Simulation summary

Ba2ZrTiO6 [Fm-3m] | SevenNet-0 (machine-learned potential) | E_f: -3.2 eV per atom
PdPtGeSi [Pm] | GGA-PBE | E_f: -0.5 eV per atom